Computed values

| formula | space group | theory | energy of formation [eV/atom] |
|---|---|---|---|
| Bi₄As₂Se₃S | Cm, #8 | MACE-MPA-0 (machine-learned potential) | -0.24 |